Simulation summary

crystal  symmetry  theory  result
ScLa3S6  P21/m  r2SCAN+rVV10  average La Bader charge 1.92 e; average Sc Bader charge 1.90 e; average S Bader charge -1.28 e
RuMnSi2  Pmma  r2SCAN meta-GGA  ħω_p (intraband, unscreened) 5.26 eV; minimum unscreened plasma energy over polarizations 4.19 eV; lowest-energy plasmon 23.85 eV; opaque-surface solar absorptance α_sol 46 %; fraction of daylight transmitted by a 10-nm-thick film 29 %; hyperbolic bandwidth 0.00 eV